r2SCAN run on K2Cd3PbSb4 in No. 8 finished: formation energy = -0.3 eV/atom
r2SCAN+rVV10 run on LaBiV2O8 in No. 119 finished: formation energy = -2.7 eV/atom
r2SCAN run on Sr4Cu2Ti2O11 in No. 139 finished: formation energy = -2.6 eV/atom
PBE run on CoRhIn2 in No. 123 finished: formation energy = -0.1 eV/atom
r2SCAN+U run on LiCoMnF6 in No. 102 finished: formation energy = -2.7 eV/atom
r2SCAN run on TmMn6Sn6 in No. 191 finished: formation energy = -0.2 eV/atom
HSE06 run on α-BiB3O6 in C2 finished: formation energy = -2.2 eV/atom
PBE run on Zr6Os7Si5 in No. 189 finished: formation energy = -0.7 eV/atom
r2SCAN run on NiBe7C2 in I4/mmm, no spin finished: formation energy = -0.1 eV/atom
r2SCAN run on Y2BeThO6 in No. 36 finished: formation energy = -3.7 eV/atom
HSE06 run on calcium tantalum oxynitride (CaTaO2N) in No. 9 finished: formation energy = -2.5 eV/atom
PBE run on LaMgPt2Si in No. 129 finished: formation energy = -1.0 eV/atom
r2SCAN+rVV10 run on LiCu3O4 in No. 12 finished: formation energy = -1.0 eV/atom
r2SCAN run on LuScNi2 in No. 59 finished: formation energy = -0.4 eV/atom
r2SCAN+D4 run on AsClF6 in P1 finished: formation energy = -1.8 eV/atom
PBE run on silver metavanadate (AgVO3) in No. 12, no spin finished: formation energy = -1.7 eV/atom